We ran DFT (r2SCAN) on Au5Sr6P (Immm) and found that its EFG Vzz (P) is 0.17 ×10²¹ V/m² and its asymmetry parameter of the electric field gradient at P is 0.64.
When VTi2ScO6 (P1) is calculated with r2SCAN+U, the calculated energy band gap is 0.96 eV.
We ran DFT (r2SCAN) on In6ZrLa (P4/mmm) and found that its incompressibility is 66 GPa.
We ran DFT (r2SCAN) on AgNa5F6 (C2/m) and found that its electron effective mass along b is 0.61 m0 and its electron effective mass perpendicular to that direction is 0.62 m0.
We ran hybrid DFT (HSE06) on Pd5CaSi3 (Pnma) and found that its calculated energy band gap is 0.00 eV.
We ran DFT (r2SCAN) on Rh2NiSc6 (Fmmm) and found that its mean atomic volume is 19.2 A^3/atom.
When Au4Sr3 (Immm) is calculated with DFT (r2SCAN), the nearest-neighbour Au–Au distance is 2.74 Å and the closest Sr–Au contact distance is 3.18 Å.
When PtYCa2Ba (P4/mmm) is calculated with DFT (r2SCAN), the net spin magnetic moment including spin–orbit interaction is 0.25 μB per formula unit.
When ZnInON (Pmc21) is calculated with r2SCAN+SOC, the Eg (r2SCAN+SOC) is 0.20 eV.
When AlZn4Ag (C2/c) is calculated with DFT (r2SCAN), the C44 is 16.6 GPa, the C55 is 74.9 GPa, the C66 is 33.3 GPa, the C15 is 0.8 GPa, the C25 is -0.8 GPa and the C35 is -1.6 GPa.
We ran r2SCAN+rVV10 on C12H10MnN4O10 (C2/c) and found that its mean atoms-in-molecules (AIM) basin volume for Mn is 10.4 Å3, its mean atoms-in-molecules (AIM) basin volume for C is 7.2 Å3, its mean atoms-in-molecules (AIM) basin volume for O is 16.2 Å3, its mean atoms-in-molecules (AIM) basin volume for N is 13.7 Å3 and its mean atoms-in-molecules (AIM) basin volume for H is 3.0 Å3.
We ran r2SCAN+rVV10 on Au3PdSr2Sb4 (P-4m2) and found that its real permittivity ε′ at 633 nm is 4.1 and its ε″(633 nm) is 13.